Calculated properties

[r2SCAN+rVV10 with HSE06 band edges] Pbam Ru5Si3(110) on R-3m Bi2Se3(0001) (remark: this method failed a lab check: a barrier's change between two metals on one substrate): hole barrier = 0.682 eV
[r2SCAN+rVV10] tetragonal Y₂BiO₂(001) on top of cubic NaCl(100) (remark: this method failed a lab check: work of separation): work of separation = 0.302 J/m²
[r2SCAN+rVV10 with HSE06 band edges] Sb(0001) on a lithium metasilicate-type Li₂SiO₃(100) substrate: electron barrier = 4.33 eV
[r2SCAN+rVV10 with HSE06 band edges] orthorhombic Pb₃O₄(100)/cubic SrF₂(111) interface, fit 2: valence offset (film less substrate) = 3.52 eV, conduction offset (film less substrate) = -3.80 eV